DFT results

monoclinic SRO (space group P21/m, #11), at 600 K by r²SCAN -> third-order force as a percentage of the second-order force for classical thermal displacements 22, 4ph percentage of the scattering rate of heat-carrying modes 22, percentage contribution of tunneling to thermal conductivity 8
monoclinic InAu2Te3 (space group Cc, #9), at 300 K by r2SCAN+rVV10 -> third-order force as a percentage of the second-order force for classical thermal displacements 26, 4ph percentage of the scattering rate of heat-carrying modes 35, percentage contribution of tunneling to thermal conductivity 9
orthorhombic LaSi3N5 (space group P212121, #19), at 300 K by r²SCAN -> third-order force as a percentage of the second-order force for classical thermal displacements 12, 4ph percentage of the scattering rate of heat-carrying modes 5, percentage contribution of tunneling to thermal conductivity 7
wurtzite GaN (space group P63mc), at 600 K by r²SCAN -> third-order force as a percentage of the second-order force for classical thermal displacements 20, 4ph percentage of the scattering rate of heat-carrying modes 17, percentage contribution of tunneling to thermal conductivity 0.00
Heusler GaMnCo2, at 600 K by r²SCAN -> third-order force as a percentage of the second-order force for classical thermal displacements 20, 4ph percentage of the scattering rate of heat-carrying modes 21, percentage contribution of tunneling to thermal conductivity 3
BaDy2MnO5 (space group Pnma), at 300 K by r2SCAN+U -> third-order force as a percentage of the second-order force for classical thermal displacements 14, 4ph percentage of the scattering rate of heat-carrying modes 8, percentage contribution of tunneling to thermal conductivity 15
cubic FeYBa2O6 (space group Fm-3m, #225), at 300 K by r2SCAN+U -> third-order force as a percentage of the second-order force for classical thermal displacements 16, 4ph percentage of the scattering rate of heat-carrying modes 9, percentage contribution of tunneling to thermal conductivity 4
xenotime-type scandium arsenate, at 600 K by r²SCAN -> third-order force as a percentage of the second-order force for classical thermal displacements 20, 4ph percentage of the scattering rate of heat-carrying modes 13, percentage contribution of tunneling to thermal conductivity 14
skippenite (Bi2TeSe2), at 600 K by r2SCAN+rVV10 -> third-order force as a percentage of the second-order force for classical thermal displacements 30, 4ph percentage of the scattering rate of heat-carrying modes 13, percentage contribution of tunneling to thermal conductivity 17
monoclinic BiYO4 (space group P2/c, #13), at 300 K by r²SCAN -> third-order force as a percentage of the second-order force for classical thermal displacements 16, 4ph percentage of the scattering rate of heat-carrying modes 7, percentage contribution of tunneling to thermal conductivity 10
orthorhombic ordered BaTe0.25S0.75 (space group Cmmm, #65), at 600 K by r2SCAN+rVV10 -> third-order force as a percentage of the second-order force for classical thermal displacements 27, 4ph percentage of the scattering rate of heat-carrying modes 15, percentage contribution of tunneling to thermal conductivity 11
A-type praseodymium(III) oxide, at 600 K by r²SCAN -> third-order force as a percentage of the second-order force for classical thermal displacements 22, 4ph percentage of the scattering rate of heat-carrying modes 23, percentage contribution of tunneling to thermal conductivity 16